Simulation summary

With PBEsol+DMFT, we obtain for Co3PtNi3 (No. 176) a theoretical bandgap of 0.00 eV. With HISS, we obtain for the CaAuBi2 (101) surface (No. 129) (film 12.6 angstroms in thickness) a theoretical bandgap of 0.00 eV. Calculations on the Bi5Se8 (001) surface (No. 216) (film 11.9 angstroms in thickness) with HSE06 hybrid DFT yield a theoretical bandgap of 0.00 eV. Calculations on Sr2Pd6CuAg3 (P-6m2) with BEEF-vdW yield a theoretical bandgap of 0.00 eV. Calculations on the CdZn2S2Te (11-20) surface (No. 156) (film 6.1 angstroms in thickness) with HSE06 hybrid DFT yield a theoretical bandgap of 2.61 eV. Calculations on the VCrMnSi (110) surface (No. 216) (film 8.0 angstroms in thickness) with DFT-LDA (remark: doubtful) yield a theoretical bandgap of 0.00 eV. With HSE06 hybrid DFT, we obtain for MgYAu2 (No. 123) a theoretical bandgap of 0.00 eV. With DFT-LDA, we obtain for Ti2Ge (No. 139) a theoretical bandgap of 0.00 eV.